First-principles data

Compound, Symmetry, Case, Theory, Result
TaNbCN, Pmn21, -, mBEEF, density of states within about 0.2 eV of the Fermi energy 0.347 states/eV per atom
Zn4CuIr, "P4/mmm, #123", -, OFR2, density of states within about 0.2 eV of the Fermi energy 0.320 states/eV per atom
Pt3PdHf2, "P4mm, #99", -, AM05, density of states within about 0.2 eV of the Fermi energy 0.568 states/eV per atom
L12 Al3Ti, "Pm-3m, #221", -, HISS+SOC, density of states within about 0.2 eV of the Fermi energy 0.455 states/eV per atom; mean Fermi velocity ⟨v_F⟩ 6.024 10⁵ m/s
rock-salt TaC, Fm-3m, -0.8% biaxial strain in the (110) plane, rev-vdW-DF2, density of states within about 0.2 eV of the Fermi energy 0.307 states/eV per atom; mean Fermi velocity ⟨v_F⟩ 9.656 10⁵ m/s; strain energy 2.836 meV per atom; average in-plane stress (tensile positive) -5.394 GPa
Zr2ZnAl, Cmmm, -, N12-SX, density of states within about 0.2 eV of the Fermi energy 0.498 states/eV per atom; mean Fermi velocity ⟨v_F⟩ 4.383 10⁵ m/s
Ga2Re2YC, "P4/mmm, #123", lattice fixed to that of YMn2Ga2C, HISS, density of states within about 0.2 eV of the Fermi energy 0.349 states/eV per atom
Al5IrLa, "P4/mmm, #123", -, SCAN+rVV10, density of states within about 0.2 eV of the Fermi energy 0.252 states/eV per atom